First-principles data

Co1 O12 Te4 Zn3 (P-1, triclinic) by r2SCAN+rVV10 -> volume per atom 12.0 Å³/atom
Al1 Au1 S1 Se1 (Cm, monoclinic) by hybrid DFT (HSE06) -> volume per atom 21.2 Å³/atom
Ag1 Ga1 P2 S6 (C2, monoclinic) by rVV10 -> volume per atom 21.3 Å³/atom
Ga3 In1 Se4 (Pm-3m, cubic) by MACE-MPA-0 (machine-learned potential) -> volume per atom 22.9 Å³/atom
Ag2 Au4 Cd1 Li2 (C2/m, monoclinic) by DFT-PBEsol -> volume per atom 16.4 Å³/atom
ScZn4Ga2 (P2/m) by DFT (r2SCAN) -> volume per atom 16.1 Å³/atom
Ge1 S5 Se5 Sn4 (Cm, monoclinic) by rVV10 -> volume per atom 24.6 Å³/atom
As4 Cd1 Pb2 Zn1 (I-4, tetragonal) by DFT-PBEsol -> volume per atom 27.9 Å³/atom